Computed values

compound	system	functional	remark	result
CH₃N(CH)CH₂CH₂N(CH₃)CH₃(ads) → CH₃N(C)CH₂CH₂N(CH₃)CH₃(ads) + H(ads) on NiAl(110) with mixed Al/Ni termination	-	rev-vdW-DF2	this method missed its lab check	activation barrier from the adsorbed reactant 0.76 eV
H-transfer step from adsorbed CH₃CH₂CH₂CH₃ to the Ir(111) surface, CH₃CH₂CH₂CH₃* → CH₃CH₂CH₂CH₂* + H*	-	rev-vdW-DF2	this method missed its lab check	activation barrier from the adsorbed reactant 0.59 eV; energy of the transition state relative to the gas-phase reactant 0.06 eV
splitting of surface-bound Al(CH₃) into one aluminum adatom and adsorbed CH₃ on the (321) face of molybdenum	-	optB88-vdW//rev-vdW-DF2	the same calculation in rev-vdW-DF2 missed its lab check	activation barrier from the adsorbed reactant 0.16 eV
H-transfer step from adsorbed CH₃C(CH₃)O to the Ru(0001) surface, CH₃C(CH₃)O* → CH₃C(CH₂)O* + H*	-	rev-vdW-DF2	this method missed its lab check	activation barrier from the adsorbed reactant 0.32 eV; energy of the transition state relative to the gas-phase reactant -0.77 eV
the reaction C2* → 2 C* on Co/Si-terminated CoSi(100)	-	rev-vdW-DF2	this method missed its lab check; the surface itself rearranges	activation barrier from the adsorbed reactant 2.15 eV
F-transfer step from adsorbed SiHF₂ to the Rh(211) surface, SiHF₂* → SiHF* + F*	-	r²SCAN+rVV10//rev-vdW-DF2	the same calculation in rev-vdW-DF2 missed its lab check; only an estimate, as no saddle converged; the slab's lower magnetic state isn't used; further bonds break past the saddle	activation barrier from the adsorbed reactant 0.68 eV
surface reaction AlH(CH₃)₂I_ads → AlH(CH₃)I_ads + CH₃_ads on Al₃Ta(110), Al termination	-	RPBE//rev-vdW-DF2	-	activation barrier from the adsorbed reactant 1.04 eV
SiBr₂N(CH₃)₂* → N(CH₃)₂* + SiBr₂* on the Si-terminated (101̄1) surface of hexagonal MoSi₂	-	RPBE//rev-vdW-DF2	the saddle has no imaginary mode on a rigid slab; the barrier may be too low, as DFT didn't follow the whole path	activation barrier from the adsorbed reactant 0.42 eV
the reaction CHOH* → HCO* + H* on Si-terminated tetragonal WSi2(112)	-	rev-vdW-DF2	this method missed its lab check; the surface itself rearranges	activation barrier from the adsorbed reactant 0.82 eV
CH₂C(C)CH₂* → CH₂CCH₂* + C* on Al-terminated θ-CuAl₂(001)	-	optB88-vdW//rev-vdW-DF2	the same calculation in rev-vdW-DF2 missed its lab check; the surface itself rearranges; the saddle has no imaginary mode on a rigid slab; a much lower path may exist	activation barrier from the adsorbed reactant 1.90 eV
SiHCH₃* -> SiCH₃* + H* on PtSi(011) with Si termination, in the b < a < c setting	-	r²SCAN+rVV10//rev-vdW-DF2	the same calculation in rev-vdW-DF2 missed its lab check	activation barrier from the adsorbed reactant 0.46 eV
the reaction Ta(CH3O)2* → Ta(CH3O)* + CH3O* on N-terminated ε-TaN(10-11)	-	RPBE//rev-vdW-DF2	-	activation barrier from the adsorbed reactant 0.81 eV
F-transfer step from adsorbed AlHF to the W(110) surface, AlHF* → AlH* + F*	-	r²SCAN+rVV10//rev-vdW-DF2	the same calculation in rev-vdW-DF2 missed its lab check	activation barrier from the adsorbed reactant 1.26 eV
reaction N2* → 2 N* on Si-terminated MnP-type RhSi(011) (axes b < a < c)	-	RPBE//rev-vdW-DF2	a much lower path may exist	activation barrier from the adsorbed reactant 3.56 eV; energy of the transition state relative to the gas-phase reactant 3.61 eV
I transfer from adsorbed cyclo[C(CH₂CH₃)(SiI)CHCHCHCH] to the Si-terminated IrSi(011) surface (indexed with b < a < c) to form adsorbed cyclo[C(CH₂CH₃)(Si)CHCHCHCH]	-	rev-vdW-DF2	this method missed its lab check; the saddle has no imaginary mode on a rigid slab	activation barrier from the adsorbed reactant 0.19 eV
the reaction Al(N(CH3)2)2(CH3)* → Al(N(CH3)2)(CH3)* + N(CH3)2* on Al-terminated γ-TiAl(110)	-	rev-vdW-DF2	this method missed its lab check	activation barrier from the adsorbed reactant 0.77 eV; energy of the transition state relative to the gas-phase reactant -1.88 eV
splitting of chemisorbed HCN into adsorbed CN and a hydrogen adatom on Al-terminated RuAl(100)	-	RPBE//rev-vdW-DF2	the saddle has no imaginary mode on a rigid slab	activation barrier from the adsorbed reactant 0.95 eV; energy of the transition state relative to the gas-phase reactant 0.15 eV
splitting of chemisorbed SiHCl₂ into adsorbed SiCl₂ and a hydrogen adatom on Si-terminated NiSi₂(111)	-	rev-vdW-DF2	this method missed its lab check	activation barrier from the adsorbed reactant 0.88 eV
dissociation of SiN(C(CH₃)(NCH₃))(CH₃)* into Me-amd* and Si* on the Cu(111) surface	Me-amd: N,N'-dimethylacetamidinate	r²SCAN+rVV10//rev-vdW-DF2	the same calculation in rev-vdW-DF2 missed its lab check	activation barrier from the adsorbed reactant 0.63 eV
the reaction H2O* → OH* + H* on Al/Rh-terminated RhAl(110)	-	optB88-vdW//rev-vdW-DF2	the same calculation in rev-vdW-DF2 missed its lab check	activation barrier from the adsorbed reactant 0.52 eV; energy of the transition state relative to the gas-phase reactant -0.03 eV
splitting of chemisorbed AlBrI into adsorbed AlBr and an iodine adatom on Al-terminated Al₃Ti(110)	-	RPBE//rev-vdW-DF2	-	activation barrier from the adsorbed reactant 0.21 eV
the reaction MoH2(Cp)* → MoH(Cp)* + H* on Mo/N-terminated β-Mo2N(001)	-	r²SCAN+rVV10//rev-vdW-DF2	the same calculation in rev-vdW-DF2 missed its lab check	activation barrier from the adsorbed reactant 0.38 eV
the reaction Ti(CH3CH(CH3)O)3(NH2)* → Ti(CH3CH(CH3)O)2(NH2)* + CH3CH(CH3)O* on N/Ti-terminated TiN(100)	-	RPBE//rev-vdW-DF2	-	activation barrier from the adsorbed reactant 1.61 eV
conversion of Al(iPr2AMD)I2* to AlI₂* and iPr2AMD* on CoAl(110) with both Al and Co in the terminating layer	iPr-amd: N,N'-diisopropylacetamidinate	optB88-vdW//rev-vdW-DF2	the same calculation in rev-vdW-DF2 missed its lab check; an adsorbate has partly split; only an estimate, as no saddle converged; further bonds break past the saddle	activation barrier from the adsorbed reactant 3.54 eV